Crystal	Symmetry	Functional	Density of states within about 0.2 eV of the Fermi energy [states/eV per atom]
Pd<sub>2</sub>ZnZr<sub>3</sub>	P4mm, #99	PBEsol+SOC	0.843